Computed values

Formula, System, Theory, Result
gaseous BH3, name: borane, ωB97M-V without VV10//ωB97X-D3(BJ), dipole moment 0.00 D
gaseous CH2FCN, name: fluoroacetonitrile, ωB97M-V without VV10//ωB97X-D3(BJ), dipole moment 3.29 D; mean static electronic polarizability 4.52 Å³
single gas-phase pair of neutral Cs and La atoms, "lowest-energy state found, μ > 0 for La(δ+) polarity", scalar-relativistic r2SCAN, dipole moment (1.4 Å apart) 0.63 D; dipole moment (1.5 Å apart) 0.36 D; dipole moment (1.6 Å apart) 0.18 D; dipole moment (1.8 Å apart) 0.58 D; dipole moment (2 Å apart) 0.01 D; dipole moment (2.2 Å apart) -0.94 D
single gas-phase pair of neutral Co and In atoms, "lowest-energy state found, μ > 0 for In(δ+) polarity", scalar-relativistic r2SCAN, dipole moment (0.7 Å apart) 2.25 D; dipole moment (0.8 Å apart) 0.61 D; dipole moment (0.9 Å apart) -1.39 D; dipole moment (1 Å apart) -1.22 D; dipole moment (1.1 Å apart) -1.35 D; dipole moment (1.2 Å apart) -0.85 D
single gas-phase pair of neutral Mg and I atoms, "lowest-energy state found, μ > 0 for I(δ+) polarity", scalar-relativistic r2SCAN, dipole moment (0.2 Å apart) 3.26 D; dipole moment (0.25 Å apart) 1.34 D; dipole moment (0.3 Å apart) 0.51 D; dipole moment (0.35 Å apart) -0.39 D; dipole moment (0.4 Å apart) -2.19 D; dipole moment (0.45 Å apart) -1.59 D
gaseous CH2=NH, name: methanimine, ωB97M-V without VV10//ωB97X-D3(BJ), dipole moment 2.05 D; mean static electronic polarizability 3.39 Å³
single gas-phase pair of neutral Rb and Te atoms, "lowest-energy state found, μ > 0 for Te(δ+) polarity", scalar-relativistic r2SCAN, dipole moment (2.2 Å apart) -6.55 D; dipole moment (2.4 Å apart) -7.60 D; dipole moment (2.6 Å apart) -8.48 D
gaseous TiCp2Me2, -, PBE0-D3(BJ), dipole moment 1.71 D; HOMO energy -6.64 eV; calculated HOMO-LUMO gap 5.25 eV; zero-point energy 635.1 kJ/mol; standard entropy at 298 K 463 J/(mol K); harmonic wavenumber of the strongest infrared band 836 cm-1
single gas-phase pair of neutral Na and Fe atoms, "lowest-energy state found, μ > 0 for Fe(δ+) polarity", scalar-relativistic r2SCAN, dipole moment (0.45 Å apart) 1.78 D; dipole moment (0.5 Å apart) 1.08 D; dipole moment (0.6 Å apart) -0.13 D; dipole moment (0.7 Å apart) -1.04 D; dipole moment (0.8 Å apart) -1.92 D; dipole moment (0.9 Å apart) -2.47 D
single gas-phase pair of neutral K and Sb atoms, "lowest-energy state found, μ > 0 for Sb(δ+) polarity", scalar-relativistic r2SCAN, dipole moment (2 Å apart) -6.60 D; dipole moment (2.2 Å apart) -6.95 D; dipole moment (2.4 Å apart) -7.66 D; dipole moment (2.6 Å apart) -8.38 D; dipole moment (2.8 Å apart) -8.27 D
single gas-phase pair of neutral H and Ar atoms, "lowest-energy state found, μ > 0 for Ar(δ+) polarity", scalar-relativistic r2SCAN, dipole moment (0.6 Å apart) 2.89 D; dipole moment (0.7 Å apart) 2.77 D; dipole moment (0.8 Å apart) 2.55 D; dipole moment (0.9 Å apart) 1.87 D; dipole moment (1 Å apart) 1.95 D; dipole moment (1.1 Å apart) 2.07 D
single gas-phase pair of neutral H and Rh atoms, "lowest-energy state found, μ > 0 for Rh(δ+) polarity", scalar-relativistic r2SCAN, dipole moment (0.05 Å apart) -0.21 D; dipole moment (0.07 Å apart) -0.42 D; dipole moment (0.1 Å apart) -0.65 D; dipole moment (0.125 Å apart) -0.72 D; dipole moment (0.15 Å apart) -0.73 D; dipole moment (0.2 Å apart) -0.72 D